r²SCAN+U run on strontium copper vanadium fluoride Sr2Cu2VF12 (P-1) finished: density ρ = 4.51 g cm⁻³, energy relative to the most stable decomposition products = 28 meV per atom
r2SCAN meta-GGA run on TiSn(BO3)2 (R-3) finished: density ρ = 4.24 g cm⁻³, energy relative to the most stable decomposition products = 66 meV per atom, cohesive energy = 6.24 eV/atom
r2SCAN meta-GGA run on hafnium cobalt germanide HfCoGe (Pnma), no spin finished: density ρ = 11.49 g cm⁻³, cohesive energy = 5.60 eV/atom, DOS(E_F) = 0.692 per eV per atom
r2SCAN meta-GGA run on TiCu4Al intermetallic (Cmmm) finished: density ρ = 7.20 g cm⁻³, energy relative to the most stable decomposition products = 4 meV per atom, cohesive energy = 4.20 eV/atom, DOS(E_F) = 0.31 per eV per atom